Computed values

When substitutional germanium on the indium site in cubic diindium trioxide (at the 8a Wyckoff position with 6 O nearest neighbours, average distance 2.18 Å) is calculated with r²SCAN with HSE06 band edges (remark: a further charge may be stable; this method missed its lab check), the most positive thermodynamically stable charge state is 1 e and the lower limit of the stable charge states is 0.00 e. When the reaction Al* + 3 F* + SiCl4(g) → Al vacancy + AlF2Cl(g) + SiFCl3(g) at a top Al atom (originally bonded to 5 F) on amorphous AlF3 (1.39 nm² cell) is calculated with r²SCAN+rVV10 (remark: this method missed its lab check on which materials etch; one site of one small amorphous model), the overall reaction energy, normalised to the number of atoms removed is 4.06 eV. We ran RPBE//rev-vdW-DF2 on the reaction Ta(N(CH3)2)5(g) + 2 SiCl4(g) + 3/2 H2(g) → TaSi2(s) + 5 HCN(g) + 5 CH4(g) + 8 HCl(g) (remark: this method missed its lab check, putting depositions too far uphill) and found that its reaction energy (electronic) is 8.72 eV, its free energy change of the reaction at 200 °C, 1 bar of each gas is -2.21 eV, its free energy change of the reaction at 300 °C, 1 bar of each gas is -4.22 eV and its free energy change of the reaction at 400 °C, 1 bar of each gas is -6.22 eV. We ran B3LYP-D4/C-PCM with 12 explicit outer waters on the monocation [Zn(C₂H₂N₃)(H₂O)₅]⁺ in water solution (octahedral, singlet, ligand bound by 1 ring N; ligand, in any protonation state: 1,2,4-triazole) and found that its dav(Zn–N_ring) is 2.067 Å, its mean bond length ⟨Zn–Ow⟩ is 2.177 Å, its count of donated hydrogen bonds to outer-sphere water is 9 and its number of H-bonds accepted from outer-shell waters is 5.